Calculated properties

CdInAsS in Pca2_1, No. 29 was studied in r²SCAN+rVV10, where its volume equals 27 Å³/atom.